Calculated properties

formula	symmetry	functional	result
La2SiC	P1	DFT (r2SCAN)	2p-projected electron count per C site in the occupied bands 3.0; barycentre of the filled part of the C 2p band referenced to the Fermi energy -4.42 eV
TlBaTaS4	P21/m	r2SCAN+rVV10	3p-projected electron count per S site in the occupied bands 4.7; centroid of the occupied S 3p PDOS (E_VBM = 0) -1.53 eV
SrAgZnSn2	I-4m2	DFT (r2SCAN)	5p-projected electron count per Sn site in the occupied bands 3.6; barycentre of the filled part of the Sn 5p band referenced to the Fermi energy -2.68 eV
LiCu2BP2O8(OH)2	C2/c	r2SCAN+U	3p-projected electron count per P site in the occupied bands 1.1; centroid of the occupied P 3p PDOS (E_VBM = 0) -5.47 eV; 2p-projected electron count per O site in the occupied bands 5.1; centroid of the occupied O 2p PDOS (E_VBM = 0) -3.37 eV
Y4PdIn3	P4/mmm	DFT (r2SCAN)	4d-projected electron count per Y site in the occupied bands 2.0; barycentre of the filled part of the Y 4d band referenced to the Fermi energy -2.09 eV; 4d-projected electron count per Pd site in the occupied bands 9.3; barycentre of the filled part of the Pd 4d band referenced to the Fermi energy -3.42 eV; 5s-projected electron count per In site in the occupied bands 1.2; barycentre of the filled part of the In 5s band referenced to the Fermi energy -5.84 eV
Pd2Pt6Zn	P42/mnm	DFT (r2SCAN)	4d-projected electron count per Pd site in the occupied bands 9.3; barycentre of the filled part of the Pd 4d band referenced to the Fermi energy -2.91 eV; 5d-projected electron count per Pt site in the occupied bands 9.0; barycentre of the filled part of the Pt 5d band referenced to the Fermi energy -3.22 eV; 3d-projected electron count per Zn site in the occupied bands 10; barycentre of the filled part of the Zn 3d band referenced to the Fermi energy -7.06 eV
LaRuAl5	P4/mmm	DFT (r2SCAN)	5d-projected electron count per La site in the occupied bands 2.8; barycentre of the filled part of the La 5d band referenced to the Fermi energy -2.24 eV; 4f-projected electron count per La site in the occupied bands 0.1; barycentre of the filled part of the La 4f band referenced to the Fermi energy -1.45 eV; 4d-projected electron count per Ru site in the occupied bands 7.7; barycentre of the filled part of the Ru 4d band referenced to the Fermi energy -2.38 eV
CaY3Pd4	P4/mmm	DFT (r2SCAN)	4d-projected electron count per Y site in the occupied bands 2.0; barycentre of the filled part of the Y 4d band referenced to the Fermi energy -2.41 eV; 4d-projected electron count per Pd site in the occupied bands 9.4; barycentre of the filled part of the Pd 4d band referenced to the Fermi energy -3.30 eV
ordered HfNiCuIn0.5Al0.5	P-4m2	DFT (r2SCAN)	5d-projected electron count per Hf site in the occupied bands 3.3; barycentre of the filled part of the Hf 5d band referenced to the Fermi energy -2.68 eV; 3d-projected electron count per Ni site in the occupied bands 8.9; barycentre of the filled part of the Ni 3d band referenced to the Fermi energy -1.96 eV; 3d-projected electron count per Cu site in the occupied bands 9.7; barycentre of the filled part of the Cu 3d band referenced to the Fermi energy -3.66 eV
Mg2ZnGa	Amm2	DFT (r2SCAN)	3d-projected electron count per Zn site in the occupied bands 10; barycentre of the filled part of the Zn 3d band referenced to the Fermi energy -7.74 eV; 4s-projected electron count per Ga site in the occupied bands 1.6; barycentre of the filled part of the Ga 4s band referenced to the Fermi energy -6.52 eV; 4p-projected electron count per Ga site in the occupied bands 3.5; barycentre of the filled part of the Ga 4p band referenced to the Fermi energy -2.91 eV
LaInS2	P63/mmc	r2SCAN+rVV10	5d-projected electron count per La site in the occupied bands 1.8; 4f-projected electron count per La site in the occupied bands 0.2; centroid of the occupied La 4f PDOS (E_VBM = 0) -1.96 eV; 5s-projected electron count per In site in the occupied bands 1.9; centroid of the occupied In 5s PDOS (E_VBM = 0) -2.93 eV; 5p-projected electron count per In site in the occupied bands 0.9
K2Ga2As2O	C2/m	DFT (r2SCAN)	3p-projected electron count per K site in the occupied bands 6.0; centroid of the occupied K 3p PDOS (E_VBM = 0) -14.14 eV; 4s-projected electron count per Ga site in the occupied bands 0.9; centroid of the occupied Ga 4s PDOS (E_VBM = 0) -6.45 eV; 4p-projected electron count per Ga site in the occupied bands 1.5; centroid of the occupied Ga 4p PDOS (E_VBM = 0) -4.48 eV
Fr3AuSe2	R-3c	r2SCAN+rVV10	5d-projected electron count per Au site in the occupied bands 9.6; centroid of the occupied Au 5d PDOS (E_VBM = 0) -3.19 eV; 4p-projected electron count per Se site in the occupied bands 5.1; centroid of the occupied Se 4p PDOS (E_VBM = 0) -1.27 eV
Y2Rh5SnSi2	P4/mbm	DFT (r2SCAN)	5p-projected electron count per Sn site in the occupied bands 2.7; barycentre of the filled part of the Sn 5p band referenced to the Fermi energy -3.70 eV; 3p-projected electron count per Si site in the occupied bands 2.7; barycentre of the filled part of the Si 3p band referenced to the Fermi energy -4.72 eV
Ra2AgCl6	P21/c	r2SCAN+rVV10	4d-projected electron count per Ag site in the occupied bands 9.5; centroid of the occupied Ag 4d PDOS (E_VBM = 0) -3.24 eV; 3p-projected electron count per Cl site in the occupied bands 5.7; centroid of the occupied Cl 3p PDOS (E_VBM = 0) -1.90 eV
GaTaBr6	C2/m	r2SCAN+rVV10	4s-projected electron count per Ga site in the occupied bands 1.9; centroid of the occupied Ga 4s PDOS (E_VBM = 0) -3.65 eV; 4p-projected electron count per Ga site in the occupied bands 1.0; 5d-projected electron count per Ta site in the occupied bands 3.4; 4p-projected electron count per Br site in the occupied bands 5.2; centroid of the occupied Br 4p PDOS (E_VBM = 0) -3.11 eV
Nb3V3Ir2	R32	DFT (r2SCAN)	4d-projected electron count per Nb site in the occupied bands 4.3; barycentre of the filled part of the Nb 4d band referenced to the Fermi energy -2.59 eV; 3d-projected electron count per V site in the occupied bands 3.9; barycentre of the filled part of the V 3d band referenced to the Fermi energy -1.85 eV; 5d-projected electron count per Ir site in the occupied bands 7.8; barycentre of the filled part of the Ir 5d band referenced to the Fermi energy -3.79 eV
MoCo2Rh	Ama2	DFT (r2SCAN)	4d-projected electron count per Mo site in the occupied bands 5.3; barycentre of the filled part of the Mo 4d band referenced to the Fermi energy -3.22 eV; 3d-projected electron count per Co site in the occupied bands 7.8; barycentre of the filled part of the Co 3d band referenced to the Fermi energy -2.35 eV; 4d-projected electron count per Rh site in the occupied bands 8.2; barycentre of the filled part of the Rh 4d band referenced to the Fermi energy -3.55 eV
Eu3GdAl8	R3m	DFT (r2SCAN)	4f-projected electron count per Gd site in the occupied bands 7.0; barycentre of the filled part of the Gd 4f band referenced to the Fermi energy -5.35 eV; 3p-projected electron count per Al site in the occupied bands 2.1; barycentre of the filled part of the Al 3p band referenced to the Fermi energy -2.85 eV
Ce8TiS17	C2/m	DFT (r2SCAN)	5d-projected electron count per Ce site in the occupied bands 2.0; 4f-projected electron count per Ce site in the occupied bands 1.0; centroid of the occupied Ce 4f PDOS (E_VBM = 0) -1.24 eV; 3d-projected electron count per Ti site in the occupied bands 2.6; 3p-projected electron count per S site in the occupied bands 4.5; centroid of the occupied S 3p PDOS (E_VBM = 0) -2.59 eV
C5H10N10O2	P-1	r2SCAN+rVV10	2p-projected electron count per C site in the occupied bands 2.7; centroid of the occupied C 2p PDOS (E_VBM = 0) -5.06 eV; 1s-projected electron count per H site in the occupied bands 0.7; centroid of the occupied H 1s PDOS (E_VBM = 0) -5.51 eV; 2p-projected electron count per O site in the occupied bands 4.4; centroid of the occupied O 2p PDOS (E_VBM = 0) -3.03 eV
C14H23NO2	P-1	r2SCAN+rVV10	2p-projected electron count per N site in the occupied bands 3.5; centroid of the occupied N 2p PDOS (E_VBM = 0) -4.66 eV
La12Co6Ga	Im-3	DFT (r2SCAN)	4s-projected electron count per Ga site in the occupied bands 1.4; barycentre of the filled part of the Ga 4s band referenced to the Fermi energy -5.68 eV; 4p-projected electron count per Ga site in the occupied bands 2.2; barycentre of the filled part of the Ga 4p band referenced to the Fermi energy -1.09 eV
Y2IrSn4	Amm2	DFT (r2SCAN)	4d-projected electron count per Y site in the occupied bands 2.1; barycentre of the filled part of the Y 4d band referenced to the Fermi energy -2.32 eV; 5d-projected electron count per Ir site in the occupied bands 8.2; barycentre of the filled part of the Ir 5d band referenced to the Fermi energy -2.98 eV; 5s-projected electron count per Sn site in the occupied bands 1.4; barycentre of the filled part of the Sn 5s band referenced to the Fermi energy -7.79 eV